Compound; Case; Method; Remark; Ground-state partial charge on Al from Bader analysis [e]; Al Bader charge (core-hole state, incl. hole charge) [e]
(0001) surface of AlN with three fluorine atoms for every four outermost aluminum atoms; "surface Al atom (bonded to 3 N, and to P of the adsorbate; 1.7 Å below the adsorbate-free surface's top heavy atom) beside intact adsorbed PH3, coverage = 1.00/nm2"; r²SCAN on r²SCAN+rVV10 geometries; "the slab has an unscreened polarization field; a bond of the surface opens"; 2.36; 2.44
amorphous Al2O3 surface at a coverage of 7.2 OH per nm²; "surface Al atom (bonded to 4 O, and to N of the adsorbate; 1.8 Å below the adsorbate-free surface's top heavy atom) beside intact adsorbed Hf(NEtMe)4, coverage = 0.45/nm2"; r²SCAN on r²SCAN+rVV10 geometries; "one small patch, and a learned potential made the glass; the surface is metastable, as it has a lower form; at best metastable, as a reacted form is lower"; 2.50; 2.90